1. orthorhombic ytterbium dichloride (Pbca, No. 61): r²SCAN0 calculated band gap 4.42 eV
2. cubic scandium mononitride: B3LYP calculated band gap 1.39 eV; vs observed: band gap 0.9 eV